Simulation summary

SevenNet-0 (machine-learned potential) run on AsSc2 (P4/nmm) finished: atomic volume = 20.4 Å^3/atom
r²SCAN run on C2SbSc4Te (P-6m2) finished: atomic volume = 18.1 Å^3/atom
r²SCAN run on BaNi2Si (P63/mmc) finished: atomic volume = 19.7 Å^3/atom
MACE-MPA-0 (machine-learned potential) run on AlBiO6Sr2 (I4/m) finished: atomic volume = 13.1 Å^3/atom
r²SCAN run on As2Cu2LaSr (P-3m1) finished: atomic volume = 21.9 Å^3/atom
r²SCAN+D3(BJ) run on AuLaSTe (R-3m) finished: atomic volume = 28.1 Å^3/atom
r²SCAN run on CoNiSi2Yb (F222) (remark: doubtful) finished: atomic volume = 14.7 Å^3/atom
GGA-PBEsol run on CaCuSn (P4/nmm) finished: atomic volume = 22.6 Å^3/atom